DFT results

PBEsol ΔSCF on r2SCAN+rVV10 geometries predicts that a surface Zr atom (bonded to 6 O, and to O of the adsorbate; 0.8 Å below the adsorbate-free surface's top heavy atom; one of 2 alike) beside intact adsorbed acetic acid on pristine monoclinic ZrO2(-111) (surface coverage 0.75 nm⁻²) (remark: its lab check passed, but had no case like this; at best metastable, as a reacted form is lower; less sure for a transition metal in a compound) has a Zr 3d5/2 core-level shift with respect to the substrate line of -0.09 eV.